When La6Al2C (Fm-3m, #225) is calculated with r²SCAN, the electrons per atom (filled shells, La 5d) is 2.2, the band centre from the Fermi level (filled shells, La 5d) is -1.48 eV, the electrons per atom (filled shells, La 4f) is 0.1, the band centre from the Fermi level (filled shells, La 4f) is -1.31 eV, the electrons per atom (filled shells, Al 3p) is 2.2 and the band centre from the Fermi level (filled shells, Al 3p) is -1.08 eV.
We ran r²SCAN on HfPd2Cu (P4/mmm, #123) and found that its states at the Fermi level is 0.28 per eV per atom.
When CeAu3Al7 (R-3c) is calculated with r²SCAN, the elastic constant (C11) is 182 GPa, the elastic constant (C12) is 73.0 GPa, the elastic constant (C13) is 53.4 GPa, the elastic constant (C33) is 244 GPa, the elastic constant (C44) is 82.2 GPa and the elastic constant (C14) is -2.1 GPa.
When Ag4ZrSe4 (I-42m, #121) is calculated with r²SCAN+rVV10, the elastic constant (C11) is 74.8 GPa, the elastic constant (C12) is 38.5 GPa, the elastic constant (C13) is 41.4 GPa, the elastic constant (C33) is 55.6 GPa, the elastic constant (C44) is 6.2 GPa and the elastic constant (C66) is 23.7 GPa.